Nb substituting for Ti in TiPtNiZn (I-4m2) (1 in 8) was studied in HSEsol, where its DOS within ~0.4 eV of EF equals 0.434 states/eV per atom. Within MS0, a neutral C vacancy in InZr4C2S (P-6m2) (32-site supercell) is found to have a DOS within ~0.4 eV of EF of 0.359 states/eV per atom. Within vdW-DF2, neutral antisite Nb on the Hf sublattice in NbZr3HfN5 (I4mm) (50-site supercell) (remark: doubtful: the cells may differ in a second way, such as a distortion that only some of them made, so their differences needn't come from the stated change) is found to have a DOS within ~0.4 eV of EF of 0.342 states/eV per atom. A neutral Sb vacancy (site 1 of 3) in MgLa2Ni3Sb4 (P-4m2) (30-atom cell) was studied in r2SCAN meta-GGA, where its DOS within ~0.4 eV of EF equals 0.395 states/eV per atom. Within r2SCAN meta-GGA, Bi2Zr6As (P31m) is found to have a DOS within ~0.4 eV of EF of 0.770 states/eV per atom. Neutral antisite Co on the Ir sublattice in Al4Co3Ir (P4/mmm) (32-site supercell) was studied in DFT-LDA (remark: doubtful: the average over energy may be far from the value at the Fermi level itself, and can even change the other way), where its DOS within ~0.4 eV of EF equals 0.452 states/eV per atom. Within SOGGA, AlCo4Nb (F-43m) is found to have a DOS within ~0.4 eV of EF of 1.241 states/eV per atom, a spin polarisation in the vicinity of the Fermi level of -1.02 % and a largest local magnetic moment (spin contribution) of 0.021 μB. Within r2SCAN meta-GGA, Fe on the Nb site in NbSi4C5 (P3m1) (site fraction 1/7) is found to have a DOS within ~0.4 eV of EF of 0.125 states/eV per atom, a net magnetic moment of the simulation cell (spin only) of 0.006 μB and a largest local magnetic moment (spin contribution) of 2.728 μB. Neutral antisite In on the Zn sublattice in InZnCa (Pnma) (24-site supercell) was studied in DFT (PBEsol), where its DOS within ~0.4 eV of EF equals 0.406 states/eV per atom. Within HSE06 hybrid DFT, a neutral Sn vacancy in SnInRu2 (P4/mmm) (32-site supercell) is found to have a DOS within ~0.4 eV of EF of 0.464 states/eV per atom. A neutral Ge vacancy in Pd3BaGe (Imma) (30-site supercell) was studied in DFT (PBEsol), where its DOS within ~0.4 eV of EF equals 0.376 states/eV per atom. As on the N site in hexagonal Co3N (doped with 16.7% arsenic) was studied in rMS-RPBEl, where its DOS within ~0.4 eV of EF equals 0.843 states/eV per atom, its spin polarisation in the vicinity of the Fermi level equals -47.26 %, its net magnetic moment of the simulation cell (spin only) equals 19.55 μB and its largest local magnetic moment (spin contribution) equals 1.160 μB. A neutral Cu vacancy in Cu2AgMg3 (P4/mmm) (24-site supercell) was studied in DFT (PBEsol), where its DOS within ~0.4 eV of EF equals 0.324 states/eV per atom. Within HSE06 hybrid DFT, RuCaBa2O6 (Fm-3m) (remark: not the ground state) is found to have a DOS within ~0.4 eV of EF of 0.304 states/eV per atom, a spin polarisation in the vicinity of the Fermi level of 99.74 % and a largest local magnetic moment (spin contribution) of 1.286 μB. Cu6Pt5PdNi2Co2 (P1) was studied in DFT (PBEsol), where its DOS within ~0.4 eV of EF equals 1.011 states/eV per atom, its spin polarisation in the vicinity of the Fermi level equals -30.54 %, its largest local magnetic moment (spin contribution) equals 1.766 μB and its mixing enthalpy with respect to P1 Co2Ni3Pt5Cu6 and P1 Co2Pd3Pt5Cu6 equals 11.36 meV per atom. PtNi3La2Si2Ge2 (I212121) was studied in DFT-LDA, where its DOS within ~0.4 eV of EF equals 0.601 states/eV per atom.